Simulation summary

CdSn4Se5 (I4/m, No. 87) | PBEsol | cell volume per atom 26 Å³ per atom